MoO4P in P-1 by r2SCAN+U => atomic volume 12 Å³ per atom
Bi2O5S in Pc by r2SCAN+rVV10 => atomic volume 14 Å³ per atom
AuNi2Pd3 in Amm2 by r²SCAN => atomic volume 14 Å³ per atom
P5Pd3Ru in P63/mmc by r2SCAN+rVV10 => net spin moment 0.0 Bohr magnetons per atom
CoNiTe3 in C2/m by r2SCAN+rVV10 => net spin moment 0.0 Bohr magnetons per atom
As2BaFeO8 in C2/m by r2SCAN+U => net spin moment 0.0 Bohr magnetons per atom
K2O in Fd-3m by r²SCAN => bulk modulus 11 GPa
AuF6HfIn in P-1, ISPIN = 1 by r²SCAN => crystal density 7.49 g/cc, cohesive energy (E_coh) 5.01 eV/atom, total density of states (TDOS) at EF 0.033 per eV per atom
BeH4Li4Rh in P4mm by r²SCAN => crystal density 2.82 g/cc, decomposition energy ΔEd (compound minus competing phases) 20 meV per atom, cohesive energy (E_coh) 2.97 eV/atom, total density of states (TDOS) at EF 0.12 per eV per atom
Ti6MnGe in R-3m by r²SCAN => crystal density 5.30 g/cc, decomposition energy ΔEd (compound minus competing phases) 109 meV per atom, cohesive energy (E_coh) 4.58 eV/atom, total density of states (TDOS) at EF 0.58 per eV per atom
beta-Li3Sb, compare: structure by PBEsol against the same structure relaxed again => PBEsol energy relative to the lower-energy structure in its trial report -13 meV per atom
RuVO5 in Cc by r2SCAN+rVV10 => E_f -1.8 eV/atom
Co7NiSi16 in Fm-3m by r²SCAN => crystal density 5.08 g/cc, decomposition energy ΔEd (compound minus competing phases) -1 meV per atom, cohesive energy (E_coh) 5.10 eV/atom, total density of states (TDOS) at EF 0.31 per eV per atom
LiThNpO6 in Pbcn by r²SCAN => atomic volume 13 Å³ per atom
MnFeCo2 in Fm-3m by r²SCAN => crystal density 8.27 g/cc, decomposition energy ΔEd (compound minus competing phases) 19 meV per atom, cohesive energy (E_coh) 4.52 eV/atom, total density of states (TDOS) at EF 0.38 per eV per atom
CsSi in I41/acd by r²SCAN => crystal density 3.54 g/cc, decomposition energy ΔEd (compound minus competing phases) 13 meV per atom, cohesive energy (E_coh) 2.83 eV/atom
Cl6Fr4Mn in P4/m by r2SCAN+U+rVV10 => E_f -2.1 eV/atom
BiO3V in Cc by a test of r2SCAN+U's magnetic order (no splitting calculated) (remark: not an altermagnet) => average altermagnetic spin splitting (HSE06) 0.000 eV
Ti2Nb7WTe4Se12 in P-6m2, (0001) surface by r²SCAN => surface energy γ 0.6 J m-2
CaO4Ti2 in I41/a by r2SCAN+U => calculated direct band gap 1.53 eV
BeCu3O4 in P42/mmc by PBE0 => atomic volume 10 Å³ per atom
Cl6MnTe in Pnn2 by r2SCAN+rVV10 => max. atomic moment 4.38 μ_B, volume magnetization μ0M 0.00 T, energy by which FM order is favored over the best competing order -7 meV per magnetic atom
AlSb3SnZn in P3m1 by r2SCAN+rVV10 => net spin moment 0.0 Bohr magnetons per atom
Cr3Cu3Nb4 in Cm by r²SCAN => calculated VBM–CBM gap 0.0 eV